rhombohedral bismuth iodide (space group R-3, no. 148), nanosheet, 1 layer by MACE-MPA-0+D3(BJ) (machine-learned potential) → formation enthalpy -0.8 eV/atom
Zn2TeS (space group P-4m2) by DFT-PBE → mass per unit volume 4.897 g/cm3, mean nearest-neighbor separation 2.473 Å, average distance between Te and its 4 nearest neighbours 2.625 Å, average distance between S and its 4 nearest neighbours 2.422 Å
monoclinic HfTiCSi (space group Pm, no. 6), In substituting for Si (InSi) (6-fold site), 1 in 8 by r2SCAN+SOC → electronic DOS in a window of about ±0.4 eV centered on the Fermi energy 0.412 states/eV per atom
monoclinic GaAl5As6 (space group C2/m, no. 12), (100) surface, 6.7 Å film by DFT (LDA) (remark: doubtful: it includes the strain energy of another functional's geometry) → surface energy σ 0.8 J m-2